Calculated properties

1T-HfS2, Au substituting for Hf, 1 in 9 by LDA+SOC → total spin moment m_s of the cell 0.989 μB, maximum spin magnetic moment on a single atom 0.197 μB, max. abs. orbital moment on a single atom 0.075 μB
MnTl2NaCl6 (I4/m), Sr substituting for Na, 1 in 5 by GAM → total spin moment m_s of the cell 21 μB, maximum spin magnetic moment on a single atom 4.076 μB